First-principles data

We ran r2SCAN on Cd on In's site in ZnInGaO4 (R3m) (remark: this charge state isn't settled) and found that its Bader charge on Cd for defect charge state q = +1 is 1.30 e.
We ran r2SCAN+rVV10 on a vacuum-separated HfO2 (100) slab containing 6 cation planes and constructed from the non-centrosymmetric orthorhombic structure (space group Pca2_1) (polar axis c, 1×2 cell, bare, doped with 1 N for O and 1 F for O per 51 Å² cell, dopants in the outermost cation layer) (remark: not checked against measurements) and found that its mean number of cations bound to N is 4, its mean N bond distance is 2.150 Å, its average Bader charge on the nitrogen atoms is -1.68 e, its mean number of cations bound to F is 2, its mean F bond distance is 2.200 Å and its average Bader charge on the fluorine atoms is -0.79 e.
We ran rev-vdW-DF2 on a stack of two antiparallel PtS2 monolayers slipping from the AbC AcB to the AbC BaC stacking sequence (under a vertical pressure of 8 GPa, sites lettered from the bottom, anions in capitals) (remark: not checked against measurements) and found that its critical shear stress for interlayer sliding is 1832 MPa.
We ran RPBE//rev-vdW-DF2 on the reaction AlH3(N(CH3)3)* → AlH3* + N(CH3)3* on Rh(111) precovered with 1.3 hfac per nm² (1.57 nm² cell, hfac: hexafluoroacetylacetonate) (remark: only an estimate, as no saddle converged) and found that its apparent activation barrier, referenced to the gas-phase reactant is -0.47 eV.